Computed values

Compound  Space group  Case  Theory  Remark  Result
Ga3Se2S  -  2D form  PBEsol  -  E_vac − E_VBM 5.96 eV
GaAlB2N4  P3m1  C substituting for N (next to 1 B), 1 in 16  SevenNet-0 (machine-learned potential)  -  ΔE_sub 3.02 eV
C15 ZrZn2  Fd-3m  neutral H interstitial, 24-atom cell  PBE  doubtful  DOS within ~0.4 eV of E_F 0.872 states/eV per atom
RuIrNiCu  Pmm2  (110) surface, 6.5 Å film  PBEsol  -  DOS within ~0.2 eV of E_F 1.269 states/eV per atom